With r²SCAN+rVV10, we obtain for tetragonal SiAs2Te4 in P4_2/m a K0 of 17 GPa.
With r²SCAN, we obtain for cubic Ca3NF3 in Pm-3m a net spin moment of 0.00 μB/atom.
Calculations on tetragonal Ba40ZrBi15O16 in I4/mmm with r²SCAN+rVV10 yield a density of 6.08 g/cc, a ΔE vs. competing phases of 110 meV/atom, a cohesive energy per atom of 4.32 eV/atom and a DOS at the Fermi level of 0.00 per eV per atom.
With r²SCAN+D4, we obtain for CdI2-type hafnium disulphide a modulus of elasticity in shear of 24 GPa and a Young's modulus of 59 GPa.
Calculations on trigonal Sb4SiTe7 in P-3m1 with HSE yield a theoretical E_gap of 0.49 eV.
With r²SCAN, we obtain for MAX-phase Ti2GeC a modulus of elasticity in shear of 114 GPa and a Young's modulus of 279 GPa.
With r²SCAN+rVV10, we obtain for trigonal K6MgTa2(PO4)6 in P-3 a density of 3.35 g/cc, a ΔE vs. competing phases of 8 meV/atom and a cohesive energy per atom of 5.57 eV/atom.
With r²SCAN, we obtain for wurtz-kesterite Ag2ZnSiS4 (remark: no self-trapped carrier was found) a hole self-trapping energy of 0.00 eV.